Simulation summary

- β-Ga2O3 [C2/m], Zn on Ga's site next to Zn on Ga's site, charge -1, spin 1/2, on the Ga site with 4 O at a mean 1.84 Å and the Ga site with 4 O at a mean 1.84 Å, about Cs symmetry, nucleus: Ga with 4 O at 1.83 to 1.86 Å, 3.28 Å from the atom with the most spin, mean of 2 alike: r2SCAN on HSE06 geometries (remark: the isotropic part lacks core polarization; in a test radical the isotropic part was over 25% off the all-electron value) A_iso(⁶⁹Ga) -16.5 MHz, ⁶⁹Ga anisotropic hyperfine parameter b (A∥ = a + 2b) 0.57 MHz
- hexagonal GaN, vacancy–zinc defect pair (V_Ga–Zn_Ga), charge -1, spin 3/2, about C1 symmetry, nucleus: Ga with 4 N at 1.93 to 1.95 Å, 5.16 Å from the atom with the most spin: DD-PBE0 on HSE06 geometries (remark: the isotropic part lacks core polarization) A_iso(⁶⁹Ga) -31.9 MHz, ⁶⁹Ga anisotropic hyperfine parameter b (A∥ = a + 2b) 1.04 MHz